Simulation summary

Within PBEsol, the (100) facet of MnCo₄Ni₄ [No. 139] (3.7 Å film) (remark: doubtful) is found to have a net magnetization of 1.45 μ_B/atom. A two-dimensional (2D) nanosheet of WTe₂ [No. 187] (2 layers) was studied in HSE06, where its VBM depth below vacuum equals 4.94 eV. A two-dimensional (2D) nanosheet of CaSn₂O₃ [No. 62] (2 layers) was studied in r²SCAN+D3(BJ), where its cleaving energy equals 0.41 J/m². A neutral Si vacancy (site 7 of 10) in Sn₃GeSi₁₀ [No. 160] (42-atom cell) was studied in r2SCAN, where its net μ_spin per cell equals 0.000 Bohr magnetons and its largest atomic spin magnetic moment equals 0.000 Bohr magnetons.